Relaxed structures from a DFT study of the reaction Si3H8(g) + H* → Si2H5* + SiH4(g) (exchange with a surface group; the molecule's Si atom gives one of its own H atoms to the leaving group, and takes the surface's) at a surface Sn atom next to Ge on H-covered Ge(001)-2×1

They can include metastable forms and reference structures, such as a clean host or a free molecule. Learned potentials proposed many of the starting structures, and made any amorphous part.

A slab (Ge111H56Si3Sn), relaxed in r2SCAN+rVV10 with the first 64 atoms held:
171
Lattice="16.001 0 0 0 16.001 0 0 0 27.5" pbc="T T F"
H 2 0.829 6
H 6 0.829 6
H 10.001 0.829 6
H 14.001 0.829 6
H 2 3.171 6
H 6 3.171 6
H 10.001 3.171 6
H 14.001 3.171 6
H 2 4.829 6
H 6 4.829 6
H 10.001 4.829 6
H 14.001 4.829 6
H 2 7.171 6
H 6 7.171 6
H 10.001 7.171 6
H 14.001 7.171 6
H 2 8.83 6
H 6 8.83 6
H 10.001 8.83 6
H 14.001 8.83 6
H 2 11.172 6
H 6 11.172 6
H 10.001 11.172 6
H 14.001 11.172 6
H 2 12.83 6
H 6 12.83 6
H 10.001 12.83 6
H 14.001 12.83 6
H 2 15.172 6
H 6 15.172 6
H 10.001 15.172 6
H 14.001 15.172 6
Ge 2 2 7
Ge 6 2 7
Ge 10.001 2 7
Ge 14.001 2 7
Ge 2 6 7
Ge 6 6 7
Ge 10.001 6 7
Ge 14.001 6 7
Ge 2 10.001 7
Ge 6 10.001 7
Ge 10.001 10.001 7
Ge 14.001 10.001 7
Ge 2 14.001 7
Ge 6 14.001 7
Ge 10.001 14.001 7
Ge 14.001 14.001 7
Ge 0 2 8.414
Ge 4 2 8.414
Ge 8.001 2 8.414
Ge 12.001 2 8.414
Ge 0 6 8.414
Ge 4 6 8.414
Ge 8.001 6 8.414
Ge 12.001 6 8.414
Ge 0 10.001 8.414
Ge 4 10.001 8.414
Ge 8.001 10.001 8.414
Ge 12.001 10.001 8.414
Ge 0 14.001 8.414
Ge 4 14.001 8.414
Ge 8.001 14.001 8.414
Ge 12.001 14.001 8.414
Ge 4.031 -0.001 9.821
Ge 7.968 0 9.822
Ge 15.972 -0.001 9.82
Ge 4.028 3.999 9.82
Ge 7.973 4.002 9.826
Ge 12.029 4.002 9.824
Ge 15.971 3.999 9.82
Ge 4.034 8 9.826
Ge 7.967 8 9.826
Ge 12.025 8 9.827
Ge 15.968 8.001 9.822
Ge 4.028 12.003 9.819
Ge 7.973 12 9.826
Ge 12.031 12 9.824
Ge 15.971 12.002 9.822
Ge 12.036 15.999 9.816
Ge 1.999 4 11.15
Ge 1.999 8.001 11.148
Ge 2.001 15.999 11.148
Ge 10.006 15.997 11.138
Ge 10.003 4.011 11.162
Ge 9.993 8 11.162
Ge 2 12.001 11.151
Ge 10.005 11.992 11.16
Ge 5.997 0.001 11.319
Ge 5.995 3.995 11.314
Ge 14.002 3.997 11.314
Ge 6.002 7.998 11.331
Ge 13.998 8.004 11.318
Ge 5.995 12.008 11.312
Ge 14.003 12.003 11.316
Ge 14.003 15.997 11.313
Ge 2.001 1.998 12.511
Ge 10.008 1.992 12.5
Ge 1.998 6.001 12.511
Ge 9.992 6.01 12.542
Ge 1.998 10 12.513
Ge 9.998 9.994 12.536
Ge 2 14.001 12.514
Ge 10.004 14.003 12.509
Ge 5.996 2 12.783
Ge 14.003 1.993 12.771
Ge 5.987 5.983 12.784
Ge 14.002 5.999 12.77
Ge 5.987 10.015 12.774
Ge 14.003 10.007 12.778
Ge 5.998 14.004 12.782
Ge 14.002 14.002 12.781
Ge 0.113 1.992 14.062
Ge 3.879 1.999 14.078
Ge 8.123 1.971 14.052
Ge 11.891 1.99 14.06
Ge 8.088 5.935 14.088
Ge 0.111 6.005 14.063
Ge 3.874 5.997 14.079
Ge 11.9 6.005 14.076
Ge 0.117 10.001 14.072
Ge 3.878 10.001 14.074
Ge 11.896 10.002 14.083
Ge 8.09 10.068 14.068
Ge 0.118 14.001 14.073
Ge 3.882 14.002 14.074
Ge 8.12 14.022 14.065
Ge 11.884 14.003 14.071
Ge 0.751 0 15.335
Ge 3.248 -0.001 15.339
Ge 8.756 0.001 15.333
Ge 11.25 0 15.335
Ge 8.787 3.944 15.3
Ge 0.724 3.998 15.317
Ge 3.212 3.998 15.324
Ge 11.275 3.992 15.32
Ge 0.749 8 15.332
Ge 3.248 7.999 15.337
Ge 0.75 12.001 15.334
Ge 3.246 12.002 15.336
Ge 8.752 12.042 15.329
Ge 11.248 12.007 15.335
Ge 11.39 8 15.398
Sn 8.725 8.009 15.542
H 6.002 2.324 16.485
H 6.07 5.721 16.714
H 0.213 0.005 16.776
H 3.784 0 16.781
H 8.21 0.007 16.77
H 11.784 0.008 16.778
H 8.283 3.924 16.755
H 0.186 3.994 16.758
H 3.709 4.005 16.782
H 11.786 3.984 16.771
H 0.21 7.996 16.773
H 3.788 7.997 16.778
H 12.074 7.998 16.775
H 0.211 12 16.776
H 3.783 12.001 16.778
H 8.212 12.025 16.77
H 11.777 12.015 16.78
H 8.085 8.059 17.138
Si 6.049 2.761 17.908
Si 6.116 5.106 18.073
H 9.241 5.747 18.402
H 7.259 2.16 18.529
H 4.848 2.219 18.598
H 4.913 5.579 18.815
Si 8.018 5.822 19.244
H 7.858 7.218 19.725
H 8.21 4.936 20.423

A slab (Ge111H56Si3Sn), relaxed in r2SCAN+rVV10 with the first 64 atoms held:
171
Lattice="16.001 0 0 0 16.001 0 0 0 27.5" pbc="T T F"
H 2 0.829 6
H 6 0.829 6
H 10.001 0.829 6
H 14.001 0.829 6
H 2 3.171 6
H 6 3.171 6
H 10.001 3.171 6
H 14.001 3.171 6
H 2 4.829 6
H 6 4.829 6
H 10.001 4.829 6
H 14.001 4.829 6
H 2 7.171 6
H 6 7.171 6
H 10.001 7.171 6
H 14.001 7.171 6
H 2 8.83 6
H 6 8.83 6
H 10.001 8.83 6
H 14.001 8.83 6
H 2 11.172 6
H 6 11.172 6
H 10.001 11.172 6
H 14.001 11.172 6
H 2 12.83 6
H 6 12.83 6
H 10.001 12.83 6
H 14.001 12.83 6
H 2 15.172 6
H 6 15.172 6
H 10.001 15.172 6
H 14.001 15.172 6
Ge 2 2 7
Ge 6 2 7
Ge 10.001 2 7
Ge 14.001 2 7
Ge 2 6 7
Ge 6 6 7
Ge 10.001 6 7
Ge 14.001 6 7
Ge 2 10.001 7
Ge 6 10.001 7
Ge 10.001 10.001 7
Ge 14.001 10.001 7
Ge 2 14.001 7
Ge 6 14.001 7
Ge 10.001 14.001 7
Ge 14.001 14.001 7
Ge 0 2 8.414
Ge 4 2 8.414
Ge 8.001 2 8.414
Ge 12.001 2 8.414
Ge 0 6 8.414
Ge 4 6 8.414
Ge 8.001 6 8.414
Ge 12.001 6 8.414
Ge 0 10.001 8.414
Ge 4 10.001 8.414
Ge 8.001 10.001 8.414
Ge 12.001 10.001 8.414
Ge 0 14.001 8.414
Ge 4 14.001 8.414
Ge 8.001 14.001 8.414
Ge 12.001 14.001 8.414
Ge 4.031 0 9.821
Ge 7.967 -0.001 9.82
Ge 12.035 -0.001 9.819
Ge 15.972 0 9.82
Ge 4.03 3.999 9.821
Ge 7.973 4.002 9.826
Ge 12.03 4.001 9.824
Ge 15.972 4 9.82
Ge 4.034 8 9.827
Ge 7.97 7.999 9.827
Ge 12.026 8 9.83
Ge 15.968 8 9.823
Ge 4.029 12.003 9.819
Ge 7.97 12.001 9.822
Ge 12.03 12 9.823
Ge 15.973 12.003 9.818
Ge 2.001 0.001 11.15
Ge 2 12.001 11.149
Ge 10.002 15.997 11.138
Ge 2 4.001 11.15
Ge 10.003 4.011 11.161
Ge 1.999 8 11.151
Ge 9.994 7.996 11.167
Ge 9.999 11.995 11.153
Ge 5.998 0.001 11.318
Ge 14.005 -0.001 11.315
Ge 5.998 3.996 11.316
Ge 14.005 3.997 11.314
Ge 6.004 7.999 11.331
Ge 14 7.998 11.323
Ge 5.995 12.007 11.312
Ge 14.006 12.006 11.309
Ge 2 2.001 12.514
Ge 9.999 1.994 12.498
Ge 1.998 6 12.515
Ge 1.997 10.001 12.513
Ge 9.986 9.999 12.528
Ge 2.002 14.002 12.511
Ge 10.004 14.002 12.507
Ge 9.999 6.003 12.551
Ge 5.999 1.998 12.782
Ge 14.007 1.997 12.774
Ge 5.993 5.987 12.786
Ge 14.006 5.99 12.779
Ge 5.987 10.015 12.777
Ge 14.01 10.012 12.767
Ge 6.001 14.004 12.781
Ge 14.004 14.002 12.777
Ge 11.886 1.988 14.047
Ge 11.898 10.019 14.05
Ge 0.118 2.001 14.073
Ge 3.882 2 14.074
Ge 8.122 1.977 14.061
Ge 8.096 5.933 14.095
Ge 0.116 5.999 14.075
Ge 3.877 5.998 14.077
Ge 11.906 5.991 14.093
Ge 0.116 10.004 14.073
Ge 3.876 10.003 14.073
Ge 8.089 10.07 14.078
Ge 0.118 14.004 14.068
Ge 3.883 14.002 14.072
Ge 8.122 14.022 14.065
Ge 11.886 14.002 14.066
Ge 0.751 0 15.333
Ge 3.247 -0.001 15.334
Ge 8.762 0 15.33
Ge 11.255 0.001 15.326
Ge 8.761 3.946 15.339
Ge 0.746 4 15.339
Ge 3.243 3.998 15.338
Ge 11.258 3.969 15.328
Ge 0.743 8.002 15.334
Ge 3.243 8.002 15.334
Ge 0.751 12.005 15.332
Ge 3.247 12.004 15.334
Ge 8.758 12.045 15.333
Ge 11.254 12.006 15.331
Ge 11.401 8.024 15.353
Sn 8.741 8.011 15.547
H 12.114 8.078 16.716
H 8.222 0.002 16.77
H 11.797 0.01 16.766
H 8.226 3.942 16.782
H 11.805 3.896 16.766
H 0.207 4 16.78
H 3.782 3.998 16.779
H 13.691 5.942 16.812
H 0.204 7.999 16.775
H 3.781 8.005 16.776
H 0.215 12.016 16.773
H 3.784 12.004 16.776
H 8.224 12.032 16.776
H 11.794 12.003 16.772
H 0.214 15.999 16.775
H 3.783 15.999 16.776
H 8.155 8.02 17.165
H 10.335 5.939 17.659
Si 13.469 6.058 18.278
H 10.714 9.447 18.476
Si 11.192 6.297 18.824
H 14.232 7.237 18.767
H 14.027 4.844 18.929
Si 10.619 8.443 19.568
H 10.867 5.336 19.916
H 9.228 8.447 20.09
H 11.536 8.852 20.663

A slab (Ge111H56Si3Sn), relaxed in r2SCAN+rVV10 with the first 64 atoms held:
171
Lattice="16.001 0 0 0 16.001 0 0 0 27.5" pbc="T T F"
H 2 0.829 6
H 6 0.829 6
H 10.001 0.829 6
H 14.001 0.829 6
H 2 3.171 6
H 6 3.171 6
H 10.001 3.171 6
H 14.001 3.171 6
H 2 4.829 6
H 6 4.829 6
H 10.001 4.829 6
H 14.001 4.829 6
H 2 7.171 6
H 6 7.171 6
H 10.001 7.171 6
H 14.001 7.171 6
H 2 8.83 6
H 6 8.83 6
H 10.001 8.83 6
H 14.001 8.83 6
H 2 11.172 6
H 6 11.172 6
H 10.001 11.172 6
H 14.001 11.172 6
H 2 12.83 6
H 6 12.83 6
H 10.001 12.83 6
H 14.001 12.83 6
H 2 15.172 6
H 6 15.172 6
H 10.001 15.172 6
H 14.001 15.172 6
Ge 2 2 7
Ge 6 2 7
Ge 10.001 2 7
Ge 14.001 2 7
Ge 2 6 7
Ge 6 6 7
Ge 10.001 6 7
Ge 14.001 6 7
Ge 2 10.001 7
Ge 6 10.001 7
Ge 10.001 10.001 7
Ge 14.001 10.001 7
Ge 2 14.001 7
Ge 6 14.001 7
Ge 10.001 14.001 7
Ge 14.001 14.001 7
Ge 0 2 8.414
Ge 4 2 8.414
Ge 8.001 2 8.414
Ge 12.001 2 8.414
Ge 0 6 8.414
Ge 4 6 8.414
Ge 8.001 6 8.414
Ge 12.001 6 8.414
Ge 0 10.001 8.414
Ge 4 10.001 8.414
Ge 8.001 10.001 8.414
Ge 12.001 10.001 8.414
Ge 0 14.001 8.414
Ge 4 14.001 8.414
Ge 8.001 14.001 8.414
Ge 12.001 14.001 8.414
Ge 4.03 -0.001 9.819
Ge 7.969 0 9.82
Ge 12.039 -0.001 9.816
Ge 15.972 0 9.821
Ge 4.029 3.999 9.819
Ge 7.973 4.002 9.826
Ge 12.03 4.002 9.824
Ge 15.97 4 9.821
Ge 4.033 7.999 9.825
Ge 7.969 8 9.826
Ge 12.026 7.999 9.83
Ge 15.967 8 9.824
Ge 4.028 12.003 9.817
Ge 7.974 12 9.824
Ge 12.034 12.001 9.821
Ge 15.971 12.002 9.82
Ge 2.001 0.001 11.148
Ge 2 4.001 11.148
Ge 1.999 8 11.149
Ge 2 12.002 11.147
Ge 10.008 15.997 11.134
Ge 10.003 4.013 11.162
Ge 9.993 7.996 11.166
Ge 10.007 11.994 11.153
Ge 5.997 -0.001 11.313
Ge 14.004 -0.001 11.317
Ge 5.996 3.995 11.312
Ge 14.002 3.999 11.317
Ge 6.003 7.998 11.327
Ge 13.998 8 11.325
Ge 5.994 12.01 11.306
Ge 14.004 12.004 11.315
Ge 2.002 2.001 12.511
Ge 10.011 1.993 12.495
Ge 1.998 6 12.512
Ge 1.998 10.001 12.51
Ge 10.003 9.998 12.528
Ge 2.001 14.001 12.51
Ge 10.005 14.003 12.504
Ge 9.988 6.006 12.552
Ge 5.996 1.996 12.773
Ge 14.005 1.999 12.777
Ge 5.988 5.985 12.78
Ge 14 5.993 12.783
Ge 5.984 10.018 12.765
Ge 14.004 10.009 12.777
Ge 5.999 14.004 12.777
Ge 14.003 14.002 12.779
Ge 8.123 1.969 14.037
Ge 8.09 10.081 14.048
Ge 0.119 2 14.069
Ge 3.884 2 14.072
Ge 11.887 1.996 14.063
Ge 8.081 5.927 14.098
Ge 0.117 5.999 14.071
Ge 3.878 5.999 14.075
Ge 11.893 5.998 14.092
Ge 0.118 10.002 14.069
Ge 3.879 10.003 14.069
Ge 11.898 10.004 14.08
Ge 0.119 14.001 14.069
Ge 3.883 14.002 14.069
Ge 8.121 14.023 14.059
Ge 11.885 14.003 14.067
Ge 0.753 0 15.33
Ge 3.248 0 15.331
Ge 8.757 0.002 15.324
Ge 11.251 0 15.328
Ge 8.755 3.929 15.318
Ge 0.751 3.999 15.332
Ge 3.246 3.999 15.336
Ge 11.249 3.985 15.336
Ge 0.753 8.001 15.33
Ge 3.25 8.003 15.332
Ge 0.753 12.002 15.331
Ge 3.248 12.003 15.331
Ge 8.751 12.044 15.322
Ge 11.247 12.008 15.332
Ge 11.388 8.007 15.398
Sn 8.725 8.026 15.515
H 0.217 0 16.772
H 3.784 0 16.774
H 8.209 0.013 16.761
H 11.786 0.004 16.771
H 8.217 3.865 16.758
H 0.215 3.996 16.774
H 3.776 4 16.78
H 11.771 3.969 16.783
H 0.218 8.002 16.772
H 3.785 8.004 16.775
H 12.056 8.012 16.782
H 0.216 12.001 16.773
H 3.785 12.001 16.773
H 8.206 12.023 16.761
H 11.775 12.015 16.778
H 6.237 5.924 16.965
H 8.066 8.12 17.107
H 9.628 5.868 17.823
Si 6.507 5.54 18.377
H 6.227 4.088 18.529
Si 8.716 6.048 18.99
H 10.009 8.961 19.062
H 5.563 6.292 19.248
H 7.667 9.004 19.629
Si 8.932 8.244 19.792
H 9.157 5.084 20.038
H 9.276 8.224 21.238

A slab (Ge111H52Si2Sn), relaxed in r2SCAN+rVV10 with the first 64 atoms held:
166
Lattice="16.001 0 0 0 16.001 0 0 0 27.5" pbc="T T F"
H 2 0.829 6
H 6 0.829 6
H 10.001 0.829 6
H 14.001 0.829 6
H 2 3.171 6
H 6 3.171 6
H 10.001 3.171 6
H 14.001 3.171 6
H 2 4.829 6
H 6 4.829 6
H 10.001 4.829 6
H 14.001 4.829 6
H 2 7.171 6
H 6 7.171 6
H 10.001 7.171 6
H 14.001 7.171 6
H 2 8.83 6
H 6 8.83 6
H 10.001 8.83 6
H 14.001 8.83 6
H 2 11.172 6
H 6 11.172 6
H 10.001 11.172 6
H 14.001 11.172 6
H 2 12.83 6
H 6 12.83 6
H 10.001 12.83 6
H 14.001 12.83 6
H 2 15.172 6
H 6 15.172 6
H 10.001 15.172 6
H 14.001 15.172 6
Ge 2 2 7
Ge 6 2 7
Ge 10.001 2 7
Ge 14.001 2 7
Ge 2 6 7
Ge 6 6 7
Ge 10.001 6 7
Ge 14.001 6 7
Ge 2 10.001 7
Ge 6 10.001 7
Ge 10.001 10.001 7
Ge 14.001 10.001 7
Ge 2 14.001 7
Ge 6 14.001 7
Ge 10.001 14.001 7
Ge 14.001 14.001 7
Ge 0 2 8.414
Ge 4 2 8.414
Ge 8.001 2 8.414
Ge 12.001 2 8.414
Ge 0 6 8.414
Ge 4 6 8.414
Ge 8.001 6 8.414
Ge 12.001 6 8.414
Ge 0 10.001 8.414
Ge 4 10.001 8.414
Ge 8.001 10.001 8.414
Ge 12.001 10.001 8.414
Ge 0 14.001 8.414
Ge 4 14.001 8.414
Ge 8.001 14.001 8.414
Ge 12.001 14.001 8.414
Ge 4.031 0 9.82
Ge 7.969 0 9.821
Ge 12.036 0 9.819
Ge 15.971 0 9.822
Ge 4.029 3.998 9.819
Ge 7.973 4.002 9.825
Ge 12.03 4.001 9.824
Ge 15.971 3.999 9.82
Ge 4.033 8 9.825
Ge 7.969 8.001 9.825
Ge 12.027 8 9.828
Ge 15.967 8.001 9.823
Ge 4.028 12.003 9.819
Ge 7.973 12 9.825
Ge 12.031 12 9.823
Ge 15.971 12.002 9.82
Ge 2.001 0 11.148
Ge 10.005 -0.001 11.14
Ge 2 4 11.148
Ge 1.999 8.001 11.149
Ge 2 12.001 11.149
Ge 10.003 4.011 11.161
Ge 9.994 8 11.162
Ge 10.004 11.993 11.158
Ge 5.998 0 11.316
Ge 14.003 -0.001 11.319
Ge 5.997 3.995 11.312
Ge 14.003 3.997 11.315
Ge 6.002 8.001 11.326
Ge 13.999 8 11.323
Ge 5.996 12.008 11.311
Ge 14.003 12.003 11.315
Ge 2.001 2 12.511
Ge 10.007 1.996 12.504
Ge 1.997 6 12.511
Ge 9.996 6.009 12.541
Ge 1.998 10.001 12.512
Ge 9.998 9.995 12.535
Ge 2.001 14.001 12.512
Ge 10.004 14.004 12.507
Ge 5.999 1.997 12.778
Ge 14.003 1.999 12.779
Ge 5.989 5.987 12.775
Ge 14.002 5.992 12.778
Ge 5.989 10.015 12.772
Ge 14.002 10.008 12.778
Ge 6 14.004 12.779
Ge 14.002 14.001 12.78
Ge 0.119 2 14.07
Ge 3.883 1.999 14.071
Ge 8.122 1.977 14.056
Ge 11.886 1.997 14.067
Ge 8.089 5.939 14.078
Ge 0.116 5.998 14.07
Ge 3.878 5.998 14.07
Ge 11.896 5.998 14.083
Ge 0.117 10.002 14.071
Ge 3.879 10.003 14.071
Ge 11.895 10.002 14.081
Ge 8.092 10.063 14.067
Ge 0.118 14.001 14.07
Ge 3.883 14.001 14.071
Ge 8.12 14.022 14.062
Ge 11.884 14.002 14.069
Ge 0.753 0 15.331
Ge 3.248 0 15.332
Ge 8.758 0.001 15.33
Ge 11.252 0 15.332
Ge 0.752 3.999 15.332
Ge 3.247 3.998 15.333
Ge 8.753 3.954 15.322
Ge 11.249 3.992 15.334
Ge 0.751 8 15.329
Ge 3.248 8 15.33
Ge 0.752 12.002 15.333
Ge 3.247 12.002 15.333
Ge 8.75 12.041 15.325
Ge 11.246 12.006 15.334
Ge 11.378 8 15.388
Sn 8.708 8.004 15.563
H 0.217 0 16.774
H 3.783 0.001 16.775
H 8.214 0.006 16.769
H 11.788 0.001 16.774
H 0.216 3.997 16.774
H 3.783 4 16.775
H 8.209 3.95 16.761
H 11.776 3.982 16.78
H 0.217 7.999 16.772
H 3.781 8 16.773
H 12.063 8.002 16.767
H 0.215 12.002 16.775
H 3.784 12.001 16.775
H 8.21 12.031 16.766
H 11.774 12.015 16.779
Si 7.911 8.104 18.01
H 6.427 8.21 18.06
H 8.481 9.349 18.594
H 10.005 5.84 18.716
H 7.724 5.102 19.001
Si 8.658 6.237 19.203
H 8.746 6.533 20.657
